Simulation summary

Compound & Case & Theory & Remark & m_Hirshfeld(Ca) [Bohr magnetons] & Total spin magnetic moment [Bohr magnetons] \\
\hline
Ca adatom on suspended graphene with a double vacancy in which 4 of the edge carbons are substituted by O & transition state for permeation through the layer & r2SCAN+rVV10 & the spin state depends on the k-mesh & 0.03 & 0.02 \\